Calculated properties

The band of the O-H stretch of weakly hydrogen-bonded OH bonded to Si (the higher in wavenumber of 2 such; 2 modes per cell) at the reacting site before the step O-SiMe3* + AlCl3 → O-AlCl2* + SiMe3Cl (earlier: SiMe3(NMe2) binds at O-H and loses NMe2 as HNMe2) on (101) surface of α-cristobalite SiO₂ with 4.9 Q³ silanols/nm² (1.6 nm² surface cell) was studied in r2SCAN+rVV10 (remark: such values missed their lab check in r2SCAN+rVV10), where its harmonic vibrational frequency of the band's lowest mode equals 3743 cm⁻¹ and its harmonic vibrational frequency of the band's highest mode equals 3760 cm⁻¹.